Compound	Space group	Case	Method	Remark	Surface energy per unit area [J m⁻²]
In2AlAs3	I-4m2	(100) surface, 4.3 Å film	PBE	-	0.43
NiPdGe	P4/nmm	(100) face, thickness t = 3.6 Å	PBE	doubtful: it includes the strain energy of another functional's geometry	1.51